Computed values

formula, space group, functional, "near-Fermi-level density of states (DOS, window half-width ≈ 0.2 eV) [states/eV per atom]"
TaWMoAs₃, #38, DFT (LDA), 0.517